trigonal InGa$_{3}$Te$_{4}$ (P3m1) (+0.5% axial strain in the [1$\bar{1}$00] direction) was studied in PBE+D3(BJ), where its energy relative to the unstrained structure equals 0.130 meV per atom and its uniaxial stress σ (positive in tension) equals 0.277 GPa.
Within PBE, rhombohedral SnSi$_{4}$ (R3m) (remark: doubtful: so small a gap may close between the k-points) is found to have a calculated band gap E$_{g}$ of 0.05 eV.
Within PBEsol, hexagonal MnNiP (P$\bar{6}$2m) (+1.6% biaxial (11$\bar{2}$0) strain at constant perpendicular cell length) is found to have an electronic density of states near the Fermi level (within about 0.2 eV) of 0.617 states/eV per atom, a spin polarization P close to the Fermi level of -59.68 %, a largest on-site spin moment of 2.371 Bohr magnetons, an energy relative to the unstrained structure of 7.545 meV per atom and an average in-plane normal stress (+ tensile, − compressive) of 6.847 GPa.
KCdAs (P4/nmm) was studied in PBEsol, where its ΔH$_{f}$ equals -0.41 eV/atom.
Within PBE+D3(BJ), trigonal In$_{3}$GaSe$_{2}$S$_{2}$ (P3m1) ((0001) in-plane biaxial strain of -1.5%) is found to have a CBM effective mass of 0.13 m_0.
Within r2SCAN+rVV10, VSnTe4 (P3m1) is found to have an electronic density of states near the Fermi level (within about 0.2 eV) of 0.634 states/eV per atom, a spin polarization P close to the Fermi level of 54.39 % and a largest on-site spin moment of 1.938 Bohr magnetons.
Hf2Ta3C5 (C2/m) (-3% uniaxial strain along [010]) was studied in PBE, where its lattice parameter a equals 10.19 Å, its unit-cell parameter b equals 4.414 Å, its lattice parameter c equals 7.204 Å, its ρ$_{calc}$ equals 13.90 g/cm³, its average nearest-neighbor distance ⟨d$_{NN}$⟩ equals 2.207 Å and its shortest Hf–X distance (X in the first shell) equals 2.207 Å.
CdTiAs2 (R3m) was studied in PET-OMAD-S (machine-learned potential), where its C44 equals 6.78 GPa, its ν$_{VRH}$ equals 0.341, its longitudinal wave speed c$_{L}$ in a polycrystal equals 3.076 km/s, its S-wave velocity of the polycrystalline material equals 1.513 km/s and its elastic Debye temperature θ$_{D}$ equals 175.2 K.
Pt2GeSi (P21/m) was studied in r2SCAN+rVV10, where its V/N equals 15.6 Å³/atom.
Within GFN1-xTB (tight binding), a sheet of NbW2S6 (-1.2% uniaxial strain along a shortest lattice vector) is found to have an electronic density of states near the Fermi level (within about 0.2 eV) of 0.649 states/eV per atom, an energy relative to the unstrained structure of 1.342 meV per atom and an in-plane uniaxial stress (+ tensile, − compressive) of -1.102 N/m.
rhombohedral Fe$_{4}$N (R$\bar{3}$m) was studied in PBEsol, where its ΔH$_{f}$ equals 0.04 eV/atom. When Fe4N (γ', Pm-3m) is measured, the formation enthalpy is -11.1 kJ/mol (298 K).
Within SevenNet-0 (machine-learned potential), tetragonal Li$_{2}$ZnSnS$_{4}$ (I$\bar{4}$) (remark: without LO-TO splitting) is found to have an ω$_{max}$(Γ) of 320 cm⁻¹.
Ge4SeTe3 (C2/m) (at 2 GPa) was studied in r2SCAN (remark: doubtful: the gap is so narrow that the bands may be crossed or inverted), where its calculated direct band gap equals 0.121 eV.
Within rev-vdW-DF2, monoclinic Ge$_{4}$SSe$_{3}$ (Cm) is found to have a CBM effective mass of 0.24 m_0.
Within AM05, tetragonal RhCuAl$_{4}$ (I422) (+1% axial strain in the [110] direction) is found to have a V/N of 14.9 Å³/atom.
MoW2S9 (Cmmm) was studied in GFN1-xTB (tight binding), where its electronic density of states near the Fermi level (within about 0.4 eV) equals 0.318 states/eV per atom.
Within PBE, hexagonal WVN$_{2}$ (P6$_{3}$/mmc) (+3.6% strain along [11$\bar{2}$0], no Poisson relaxation) is found to have an electronic density of states near the Fermi level (within about 0.2 eV) of 0.301 states/eV per atom, an energy relative to the unstrained structure of 22.78 meV per atom and a uniaxial stress σ (positive in tension) of 20.84 GPa.
Within HSE06@PBE, a sheet of GeS2 (-1.5% uniaxial strain in its plane, at right angles to a shortest lattice vector) is found to have an ionisation energy of 6.15 eV.
Within HSE06@PBE, monoclinic CsLuC$_{2}$O$_{6}$ (C2/c) (+2% axial strain in the [100] direction) is found to have a calculated band gap E$_{g}$ of 6.55 eV.
Within MACE-MPA-0 (machine-learned potential), CdS (P63mc) (+0.75% uniaxial strain along [0001]) is found to have an energy relative to the unstrained structure of 0.293 meV per atom and a uniaxial stress σ (positive in tension) of 0.478 GPa.
triclinic CsSrCl$_{3}$ (P1) (+1.5% shear, axes [100] and [010]) was studied in HSE06@PBE, where its calculated direct band gap equals 6.439 eV.
Within AM05, wurtzite GaN (P63mc) (+2% biaxial strain in the (0001) plane) is found to have a calculated band gap E$_{g}$ of 1.67 eV. As measured, unstrained GaN (wurtzite, P63mc) has a band gap of 3.44 eV (300 K).
Within PBEsol, orthorhombic YGaAlN$_{3}$ (Imm2) is found to have a CBM effective mass of 0.18 m_0.
monoclinic MgHfTa$_{2}$O$_{8}$ (C2) was studied in SevenNet-l3i5 (machine-learned potential), where its ΔH$_{f}$ equals -2.97 eV/atom.